Within PET-MAD-S 1.6+D3(BJ) (machine-learned potential), ordered Zn₀.₅Cd₀.₅S₀.₅Se₀.₅ (#160) is found to have a V/N of 23.6 Å³ per atom.

H₄NF Ih (biaxially strained by +1% in the (0001) plane) was studied in r2SCAN (remark: doubtful), where its harmonic average of the effective mass of holes over crystal directions equals 7.221 m₀.

Al₃BP₄ (#160) (using the Al₃BAs₄ cell parameters) was studied in LDA, where its electron effective mass m* equals 0.18 m₀.

Within r2SCAN, Mg₃Al₅ (#10) (remark: doubtful) is found to have an average DOS within approximately ±0.2 eV of the Fermi level of 0.357 states/eV per atom.

CdZnO2 (P3m1) (-2.25% biaxial strain in the (0001) plane) was studied in LDA, where its V/N equals 13.2 Å³ per atom.

RhSn (#194) was studied in WC, where its D(EF) equals 0.363 states/eV per atom and its Fermi velocity averaged over the Fermi surface equals 7.911 10⁵ m/s.

B3 BeSe was studied in HSE06, where its calculated energy band gap equals 3.52 eV. As measured, it has a band gap of 4.2 eV.

Rb₃Mn₂VO₆ (#2) was studied in PBE+U, where its net magnetization equals 0.00 μB/atom.

ordered CuCl₀.₅Br₀.₅ (#156) (biaxially strained by -0.8% in the (0001) plane) was studied in PBE, where its electron effective mass m* equals 0.18 m₀.

ordered Zr₀.₂₅Ti₀.₇₅Si (#6) was studied in LDA, where its ΔHf equals -0.89 eV per atom.

Within PET-OMAD-S (machine-learned potential), Sc4GaAl3N8 (Pm) is found to have a ΔHf of -1.50 eV per atom.

Within PBEsol, a nanosheet of CuSe (using the FeSe cell parameters) is found to have an average DOS within approximately ±0.2 eV of the Fermi level of 0.625 states/eV per atom.